We ran r2SCAN+U shifted to the HSE06 gap on KNiAsO4·H2O (Pmn2_1) and found that its long-wavelength refractive index is 1.70, its high-frequency dielectric constant is 2.88, its refractive index n (λ = 589 nm) is 1.72, its long-wavelength Δn is 0.031, its birefringence Δn at 589 nm is 0.033 and its Abbe coefficient is 48.

We ran r2SCAN+U+rVV10 shifted to the HSE06 gap on F6H6LiO2Ti (C2/m) and found that its long-wavelength refractive index is 1.44, its high-frequency dielectric constant is 2.07, its refractive index n (λ = 589 nm) is 1.45, its long-wavelength Δn is 0.042, its birefringence Δn at 589 nm is 0.043 and its Abbe coefficient is 82.

When FeAsP (P2/m) is calculated with r2SCAN shifted to the HSE06 gap, the long-wavelength refractive index is 3.97, the high-frequency dielectric constant is 15.8, the refractive index n (λ = 589 nm) is 4.74, the long-wavelength Δn is 0.258, the birefringence Δn at 589 nm is 0.704 and the photon energy at which the direct absorption coefficient reaches 1 μm⁻¹ is 1.74 eV.

When Ca2Mn3O12Sr2Ti (Pm) is calculated with r2SCAN+U shifted to the HSE06 gap, the long-wavelength refractive index is 2.50, the high-frequency dielectric constant is 6.24, the refractive index n (λ = 589 nm) is 2.80, the long-wavelength Δn is 0.029, the birefringence Δn at 589 nm is 0.087 and the photon energy at which the direct absorption coefficient reaches 1 μm⁻¹ is 2.37 eV.

We ran r2SCAN+rVV10 shifted to the HSE06 gap on I6Na2U (R-3) and found that its long-wavelength refractive index is 1.95, its high-frequency dielectric constant is 3.82, its refractive index n (λ = 589 nm) is 2.02, its long-wavelength Δn is 0.008, its birefringence Δn at 589 nm is 0.014 and its photon energy at which the direct absorption coefficient reaches 1 μm⁻¹ is 2.70 eV.

We ran r2SCAN shifted to the HSE06 gap on Cs3F9Li2Pb (P-3m1) and found that its long-wavelength refractive index is 1.52, its high-frequency dielectric constant is 2.30, its refractive index n (λ = 589 nm) is 1.53, its long-wavelength Δn is 0.008, its birefringence Δn at 589 nm is 0.009 and its Abbe coefficient is 60.

When CoO6TeZn2 (C2/c) is calculated with r2SCAN+U shifted to the HSE06 gap, the long-wavelength refractive index is 1.96, the high-frequency dielectric constant is 3.85, the refractive index n (λ = 589 nm) is 2.02, the long-wavelength Δn is 0.060, the birefringence Δn at 589 nm is 0.062 and the photon energy at which the direct absorption coefficient reaches 1 μm⁻¹ is 3.37 eV.

We ran r2SCAN+U+rVV10 shifted to the HSE06 gap on Cl8NaSn2V (P2/m) and found that its long-wavelength refractive index is 2.03, its high-frequency dielectric constant is 4.13, its refractive index n (λ = 589 nm) is 2.16, its long-wavelength Δn is 0.073, its birefringence Δn at 589 nm is 0.150 and its photon energy at which the direct absorption coefficient reaches 1 μm⁻¹ is 2.38 eV.

When AgCa2Ni2O12V3 (I4_1/acd) is calculated with r2SCAN+U shifted to the HSE06 gap, the long-wavelength refractive index is 2.11, the high-frequency dielectric constant is 4.46, the refractive index n (λ = 589 nm) is 2.18, the long-wavelength Δn is 0.016, the birefringence Δn at 589 nm is 0.017 and the Abbe coefficient is 22.

We ran r2SCAN shifted to the HSE06 gap on Al2Bi2K2O7 (P-3m1) and found that its long-wavelength refractive index is 1.80, its high-frequency dielectric constant is 3.24, its refractive index n (λ = 589 nm) is 1.84, its long-wavelength Δn is 0.034, its birefringence Δn at 589 nm is 0.043 and its Abbe coefficient is 25.

When CuRhF6 (P-31c) is calculated with r2SCAN shifted to the HSE06 gap, the long-wavelength refractive index is 3.51, the high-frequency dielectric constant is 12.3, the refractive index n (λ = 589 nm) is 0.61, the long-wavelength Δn is 0.609, the birefringence Δn at 589 nm is 0.480 and the photon energy at which the direct absorption coefficient reaches 1 μm⁻¹ is 1.12 eV.

We ran r2SCAN+U shifted to the HSE06 gap on lithium cerium tetraphosphate (C2/c) and found that its long-wavelength refractive index is 1.56, its high-frequency dielectric constant is 2.43, its refractive index n (λ = 589 nm) is 1.57, its long-wavelength Δn is 0.027, its birefringence Δn at 589 nm is 0.027 and its Abbe coefficient is 97.

We ran r2SCAN shifted to the HSE06 gap on Cl3O10Se2Yb5 (C2/m) and found that its long-wavelength refractive index is 1.86, its high-frequency dielectric constant is 3.46, its refractive index n (λ = 589 nm) is 1.89, its long-wavelength Δn is 0.096, its birefringence Δn at 589 nm is 0.105 and its Abbe coefficient is 38.

When BeCd3S4 (P-43m) is calculated with r2SCAN shifted to the HSE06 gap, the long-wavelength refractive index is 2.29, the high-frequency dielectric constant is 5.27, the refractive index n (λ = 589 nm) is 2.42, the Abbe coefficient is 12, the photon energy at which the direct absorption coefficient reaches 1 μm⁻¹ is 2.77 eV and the calculated absorption edge offset above E_g is 0.02 eV.

When CaF6Te (Fm-3m) is calculated with r2SCAN shifted to the HSE06 gap with spin–orbit coupling, the long-wavelength refractive index is 1.51, the high-frequency dielectric constant is 2.28, the refractive index n (λ = 589 nm) is 1.53, the Abbe coefficient is 29, the photon energy at which the direct absorption coefficient reaches 1 μm⁻¹ is 5.40 eV and the calculated absorption edge offset above E_g is 0.00 eV.

We ran r2SCAN+U shifted to the HSE06 gap on F5Tl2V (C2/c) and found that its long-wavelength refractive index is 1.77, its high-frequency dielectric constant is 3.13, its refractive index n (λ = 589 nm) is 1.80, its long-wavelength Δn is 0.053, its birefringence Δn at 589 nm is 0.058 and its Abbe coefficient is 36.

When C24H46Cl2P2Pt (P-1) is calculated with r2SCAN+rVV10 shifted to the HSE06 gap, the long-wavelength refractive index is 1.71, the high-frequency dielectric constant is 2.92, the refractive index n (λ = 589 nm) is 1.73, the long-wavelength Δn is 0.065, the birefringence Δn at 589 nm is 0.074 and the Abbe coefficient is 45.

When La2Mn4O11Ra2 (Cmmm) is calculated with r2SCAN+U shifted to the HSE06 gap, the long-wavelength refractive index is 2.32, the high-frequency dielectric constant is 5.40, the refractive index n (λ = 589 nm) is 2.55, the long-wavelength Δn is 0.102, the birefringence Δn at 589 nm is 0.180 and the photon energy at which the direct absorption coefficient reaches 1 μm⁻¹ is 2.47 eV.

When C12H12ClFN2O3 (P-1) is calculated with r2SCAN+rVV10 shifted to the HSE06 gap, the long-wavelength refractive index is 1.83, the high-frequency dielectric constant is 3.34, the refractive index n (λ = 589 nm) is 1.97, the long-wavelength Δn is 0.658, the birefringence Δn at 589 nm is 0.943 and the photon energy at which the direct absorption coefficient reaches 1 μm⁻¹ is 2.98 eV.

We ran r2SCAN shifted to the HSE06 gap on La6O12Os (R-3) and found that its long-wavelength refractive index is 2.15, its high-frequency dielectric constant is 4.63, its refractive index n (λ = 589 nm) is 2.18, its long-wavelength Δn is 0.134, its birefringence Δn at 589 nm is 0.134 and its photon energy at which the direct absorption coefficient reaches 1 μm⁻¹ is 1.55 eV.

We ran r2SCAN+rVV10 shifted to the HSE06 gap on arsenic dioxide (P-1) and found that its long-wavelength refractive index is 1.91, its high-frequency dielectric constant is 3.64, its refractive index n (λ = 589 nm) is 1.95, its long-wavelength Δn is 0.145, its birefringence Δn at 589 nm is 0.162 and its Abbe coefficient is 33.

When BHSe (C2/m) is calculated with r2SCAN+rVV10 shifted to the HSE06 gap, the long-wavelength refractive index is 2.14, the high-frequency dielectric constant is 4.58, the refractive index n (λ = 589 nm) is 2.20, the long-wavelength Δn is 0.363, the birefringence Δn at 589 nm is 0.405 and the Abbe coefficient is 26.

When BiGaNi2Ti2 (I-42d) is calculated with r2SCAN shifted to the HSE06 gap, the long-wavelength refractive index is 4.77, the high-frequency dielectric constant is 22.8, the refractive index n (λ = 589 nm) is 4.51, the long-wavelength Δn is 0.015, the birefringence Δn at 589 nm is 0.699 and the photon energy at which the direct absorption coefficient reaches 1 μm⁻¹ is 1.05 eV.

We ran r2SCAN+rVV10 shifted to the HSE06 gap on C18H8F6N2 (P21/c) and found that its long-wavelength refractive index is 1.81, its high-frequency dielectric constant is 3.29, its refractive index n (λ = 589 nm) is 1.92, its long-wavelength Δn is 0.219, its birefringence Δn at 589 nm is 0.345 and its Abbe coefficient is 7.8.